Computed values

Task: estimate the DFT-r2SCAN result for orthorhombic LiCuZn6 [Pmm2, no. 25].
Answer: wavelength (dip in reflectance) 670 nm and reflectance (dip in reflectance) 49 %

Task: estimate the DFT-r2SCAN result for Y2RhAuIn4 [Amm2].
Answer: field gradient Vzz (Rh) 4.00 ×10²¹ V/m² and field gradient's asymmetry (Rh) 0.53

Task: estimate the DFT-r2SCAN result for tetragonal Mg3NpN4 [I4/mmm, no. 139].
Answer: largest spin moment within a sphere 1.05 μB

Q: What does DFT-r2SCAN give for orthorhombic Ba3Y2MoO9 [Immm, no. 71]?
A: The volume is 16 Å³/atom.

Q: What does DFT-r2SCAN give for the 119Sn nuclear gamma resonance (NGR) spectrum of monoclinic Na2Zn3SnAs4 [Cm, no. 8]?
A: The isomer shift against CaSnO3 or SnO2 (Sn) is 1.79 mm/s, the quadrupole splitting (Sn) is 0.35 mm/s, the field gradient Vzz (Sn) is -4.20 ×10²¹ V/m² and the field gradient's asymmetry (Sn) is 0.04.

Q: What does DFT-HSE06 give for trigonal Pu2H2I3Br [P3m1, no. 156]?
A: The calculated band gap is 2.8 eV.

Task: estimate the r2SCAN+rVV10 result for triclinic C18H19NO [P-1, no. 2].
Answer: quadrupole coupling size (N) 5.08 MHz and highest NQR line (N) 4.80 MHz

Q: What does r2SCAN+rVV10 shifted to the HSE06 gap give for rhombohedral CsYTeSe [R3m, no. 160]?
A: The refractive index at long wavelengths is 2.38, the electronic permittivity is 5.67, the refractive index at 589 nm is 2.60, the birefringence at long wavelengths is 0.068, the birefringence at 589 nm is 0.139 and the onset of direct absorption at 1 per μm is 2.98 eV.